ScPt2Ge (P63/mmc) by DFT-r2SCAN → Sc-site Vzz -1.54 ×10²¹ V/m², η of the EFG at Sc 0.00, magnitude of CQ(Sc) 8.20 MHz, highest nuclear quadrupole resonance frequency of scandium 1.76 MHz, Ge-site Vzz 11.3 ×10²¹ V/m², η of the EFG at Ge 0.00
ScTaNi2Sn2 (Pmn21) by DFT-r2SCAN → computed minimum vertical band gap in the presence of SOC 0.51 eV
ScPtZn4 (Pmma) by DFT-r2SCAN → formation enthalpy -0.46 eV/atom
C40H24F4N2O8Ru2 (P-1) by DFT-HSE06 → computed lowest direct bandgap 0.89 eV
V2Ni9Rh (P4/mmm) by DFT-r2SCAN → atomic volume 11.1 Å³/atom
Y3RhAu2In3 (P-62m) by DFT-r2SCAN → Y 4d PDOS at EF (states/eV/Y atom) 0.70, Rh 4d PDOS at EF (states/eV/Rh atom) 0.50, Au 5d PDOS at EF (states/eV/Au atom) 0.059, In 5s PDOS at EF (states/eV/In atom) 0.026, In 5p PDOS at EF (states/eV/In atom) 0.49
VPd4Au (Pmmm) by DFT-r2SCAN → d ln μ/d ln V of the magnetic moment μ 2.29, modulus of hydrostatic compression 177 GPa
Ni7GaSi2 (I4/mmm) by DFT-r2SCAN → width of the energy range where the principal components of Re ε differ in sign 0.00 eV, mean imaginary dielectric constant ε₂ due to interband transitions at wavelengths of 800 to 2500 nm 55
YZr2InN (P4/mmm) by DFT-r2SCAN → compression modulus 124 GPa
FeZn3 (Pm-3m) by DFT-r2SCAN → d ln μ/d ln V of the magnetic moment μ 1.03, modulus of hydrostatic compression 119 GPa
Ba4Ga6O12S (I-43m) by DFT-r2SCAN → mean Bader charge on barium atoms 1.60 e, mean Bader charge on gallium atoms 1.94 e, mean Bader charge on oxygen atoms -1.38 e, mean Bader charge on sulfur atoms -1.49 e
Al4GeO8 (C2/m) by DFT-r2SCAN → effective mass of electrons along the crystallographic b axis 0.37 m_e, conduction-band effective mass at 16° from the normal to the (001) plane 0.47 m_e, me* at 16° from a 0.52 m_e